Simulation summary

Calculations on Rb2GeClBr5 (I4mm) (+0.8% biaxial strain in the (001) plane) with HSE06 yield a V/N of 33.5 A^3/atom.